First-principles data

Within AM05, LiSrBi in P4/nmm is found to have a volume per atom of 29 Å3/atom.